cerium(IV) molybdate [P-3m1, #164] by a photodiode's simulation (drift-diffusion, with HSE06's gap and AMSET on r2SCAN's bands) -> photodiode 3 dB bandwidth 1.33 GHz, bandwidth-efficiency product (BEP) 1.33 GHz, photocurrent density at saturation 120.5 A/cm², QE at 266 nm 100 %
Ge2TeSe [R3m, #160], wavelength: 1280, thickness: 2500, diameter: 30, bias: 5, gap: HSE06, bands: semilocal by a photodiode's simulation (drift-diffusion, with HSE06's gap and AMSET on r2SCAN's bands) -> photodiode 3 dB bandwidth 7.01 GHz, QE at 1280 nm 86 %, bandwidth-efficiency product (BEP) 6.02 GHz, photocurrent density at saturation 3566.6 A/cm²
Ga5P3Se3 [Pmc21, #26], wavelength: 430, thickness: 400, diameter: 20, bias: 0.8, gap: HSE06, bands: semilocal by a photodiode's simulation (drift-diffusion, with HSE06's gap and AMSET on r2SCAN's bands) -> photodiode 3 dB bandwidth 28.61 GHz, QE at 430 nm 88 %, bandwidth-efficiency product (BEP) 25.07 GHz, photocurrent density at saturation 6342.0 A/cm²
MgInGaTe2Se2 [R3m, #160] by a photodiode's simulation (drift-diffusion, with HSE06's gap and AMSET on r2SCAN's bands) -> photodiode 3 dB bandwidth 31.89 GHz, bandwidth-efficiency product (BEP) 31.85 GHz, photocurrent density at saturation 4445.9 A/cm², QE at 430 nm 100 %
NaLiZn4In2Te8 [P-4] by a photodiode's simulation (drift-diffusion, with HSE06's gap and AMSET on r2SCAN's bands) -> photodiode 3 dB bandwidth 36.21 GHz, bandwidth-efficiency product (BEP) 36.18 GHz, photocurrent density at saturation 5519.4 A/cm², QE at 470 nm 100 %
BaCeP2 [R-3m, #166], wavelength: 850, thickness: 1500, diameter: 20, bias: 2, gap: HSE06, bands: hse06 by a photodiode's simulation (drift-diffusion, with HSE06's gap and carriers and r2SCAN's spectrum) -> photodiode 3 dB bandwidth 2.18 GHz, QE at 850 nm 100 %, bandwidth-efficiency product (BEP) 2.18 GHz, photocurrent density at saturation 254.0 A/cm²
BaGe2PN5 [P212121, #19] by a photodiode's simulation (drift-diffusion, with HSE06's gap and AMSET on r2SCAN's bands) -> photodiode 3 dB bandwidth 1.67 GHz, bandwidth-efficiency product (BEP) 1.67 GHz, photocurrent density at saturation 154.7 A/cm², QE at 248 nm 100 %
BiCdO3 [R3, #146], wavelength: 430, thickness: 400, diameter: 20, bias: 0.8, gap: HSE06, bands: semilocal, shift: 0.12 by a photodiode's simulation (drift-diffusion from r2SCAN and HSE06, with an input set by hand) (remark: with an input set by hand) -> photodiode 3 dB bandwidth 11.36 GHz, QE at 430 nm 99 %, bandwidth-efficiency product (BEP) 11.30 GHz, photocurrent density at saturation 3391.3 A/cm²
beta′-molybdic oxide, wavelength: 355, thickness: 2000, diameter: 50, bias: 3, gap: HSE06, bands: semilocal, permittivity: 178 by a photodiode's simulation (drift-diffusion from r2SCAN and HSE06, with an input set by hand) (remark: with an input set by hand) -> photodiode 3 dB bandwidth 1.35 GHz, QE at 355 nm 100 %, bandwidth-efficiency product (BEP) 1.35 GHz, photocurrent density at saturation 1240.4 A/cm²
In3As2P [P3m1, #156], wavelength: 850, thickness: 1500, diameter: 30, bias: 3, gap: HSE06, bands: hse06 by a photodiode's simulation (drift-diffusion, with HSE06's gap and carriers and r2SCAN+rVV10's spectrum) -> photodiode 3 dB bandwidth 37.39 GHz, QE at 850 nm 100 %, bandwidth-efficiency product (BEP) 37.32 GHz, photocurrent density at saturation 4591.1 A/cm²
LuYGaSbO7 [C2/c], wavelength: 248, thickness: 2000, diameter: 50, bias: 3, gap: HSE06, bands: semilocal, hole mobility: 2.5 by a photodiode's simulation (drift-diffusion from r2SCAN and HSE06, with an input set by hand) (remark: with an input set by hand) -> photodiode 3 dB bandwidth 3.82 GHz, QE at 248 nm 99 %, bandwidth-efficiency product (BEP) 3.78 GHz, photocurrent density at saturation 378.2 A/cm²
In2Si2O7 [P21/c], wavelength: 248, thickness: 2000, diameter: 80, bias: 5, gap: HSE06, bands: semilocal by a photodiode's simulation (drift-diffusion, with HSE06's gap and AMSET on r2SCAN's bands) -> photodiode 3 dB bandwidth 0.12 GHz, QE at 248 nm 83 %, bandwidth-efficiency product (BEP) 0.10 GHz, photocurrent density at saturation 49.2 A/cm²
ZnBeO2 [I-42d, #122], wavelength: 193, thickness: 1200, diameter: 40, bias: 3, gap: HSE06, bands: semilocal by a photodiode's simulation (drift-diffusion, with HSE06's gap and AMSET on r2SCAN's bands) -> photodiode 3 dB bandwidth 20.20 GHz, QE at 193 nm 100 %, bandwidth-efficiency product (BEP) 20.20 GHz, photocurrent density at saturation 2003.4 A/cm²
Si11As4 [F-43m, #216], wavelength: 850, thickness: 600, diameter: 5, bias: 1.2, gap: HSE06, bands: hse06 by a photodiode's simulation (drift-diffusion, with HSE06's gap and carriers and r2SCAN's spectrum) -> photodiode 3 dB bandwidth 68.15 GHz, QE at 850 nm 68 %, bandwidth-efficiency product (BEP) 46.35 GHz, photocurrent density at saturation 28462.0 A/cm²
YCdSnSbO7 [Imma, #74], wavelength: 248, thickness: 2000, diameter: 50, bias: 3, gap: HSE06, bands: semilocal by a photodiode's simulation (drift-diffusion, with HSE06's gap and AMSET on r2SCAN's bands) -> photodiode 3 dB bandwidth 4.88 GHz, QE at 248 nm 100 %, bandwidth-efficiency product (BEP) 4.88 GHz, photocurrent density at saturation 504.5 A/cm²
BaSnGePN5 [P212121], wavelength: 248, thickness: 2000, diameter: 50, bias: 3, gap: HSE06, bands: semilocal by a photodiode's simulation (drift-diffusion, with HSE06's gap and AMSET on r2SCAN's bands) -> photodiode 3 dB bandwidth 4.07 GHz, QE at 248 nm 100 %, bandwidth-efficiency product (BEP) 4.07 GHz, photocurrent density at saturation 257.4 A/cm²
orthorhombic perovskite lanthanum indate, wavelength: 193, thickness: 2000, diameter: 50, bias: 3, gap: HSE06, bands: semilocal by a photodiode's simulation (drift-diffusion, with HSE06's gap and AMSET on r2SCAN's bands) -> photodiode 3 dB bandwidth 3.33 GHz, QE at 193 nm 100 %, bandwidth-efficiency product (BEP) 3.33 GHz, photocurrent density at saturation 484.8 A/cm²
TlGaAl2As4 [Pmn21] by a photodiode's simulation (drift-diffusion, with HSE06's gap and AMSET on r2SCAN's bands) -> photodiode 3 dB bandwidth 41.01 GHz, bandwidth-efficiency product (BEP) 39.26 GHz, photocurrent density at saturation 6373.8 A/cm², QE at 630 nm 96 %
MgGe4Se2 [R-3m, #166], wavelength: 850, thickness: 1500, diameter: 30, bias: 3, gap: HSE06, bands: hse06 by a photodiode's simulation (drift-diffusion, with HSE06's gap and carriers and r2SCAN's spectrum) -> photodiode 3 dB bandwidth 28.08 GHz, QE at 850 nm 100 %, bandwidth-efficiency product (BEP) 28.07 GHz, photocurrent density at saturation 2490.0 A/cm²
Li2Cd(CN2)2 [P-3m1, #164], wavelength: 277, thickness: 2000, diameter: 50, bias: 3, gap: HSE06, bands: semilocal by a photodiode's simulation (drift-diffusion, with HSE06's gap and AMSET on r2SCAN's bands) -> photodiode 3 dB bandwidth 0.77 GHz, QE at 277 nm 13 %, bandwidth-efficiency product (BEP) 0.10 GHz, photocurrent density at saturation 141.8 A/cm²
InGeAsS [P3m1, #156], wavelength: 580, thickness: 500, diameter: 5, bias: 0, gap: HSE06, bands: semilocal, shift: 0.1 by a photodiode's simulation (drift-diffusion from r2SCAN+rVV10 and HSE06, with an input set by hand) (remark: with an input set by hand) -> photodiode 3 dB bandwidth 50.92 GHz, QE at 580 nm 88 %, bandwidth-efficiency product (BEP) 44.90 GHz, photocurrent density at saturation 8979.6 A/cm²
bismuth trioxide [P-421c, #114], wavelength: 355, thickness: 2000, diameter: 50, bias: 3, gap: HSE06, bands: semilocal by a photodiode's simulation (drift-diffusion, with HSE06's gap and AMSET on r2SCAN's bands) -> photodiode 3 dB bandwidth 2.47 GHz, QE at 355 nm 100 %, bandwidth-efficiency product (BEP) 2.47 GHz, photocurrent density at saturation 411.7 A/cm²
tetragonal SiS2 [I-42d] by a photodiode's simulation (drift-diffusion, with HSE06's gap and AMSET on r2SCAN's bands) -> photodiode 3 dB bandwidth 5.77 GHz, bandwidth-efficiency product (BEP) 5.77 GHz, photocurrent density at saturation 287.0 A/cm², QE at 248 nm 100 %
Mg2CdTe3 [P3m1], wavelength: 355, thickness: 2000, diameter: 80, bias: 5, gap: HSE06, bands: semilocal by a photodiode's simulation (drift-diffusion, with HSE06's gap and AMSET on r2SCAN's bands) -> photodiode 3 dB bandwidth 9.89 GHz, QE at 355 nm 100 %, bandwidth-efficiency product (BEP) 9.89 GHz, photocurrent density at saturation 519.1 A/cm²